DFT results

Within PBE, 3C-carborundum is found to have a structural energy difference relative to the R3m form of 0.12 meV per atom.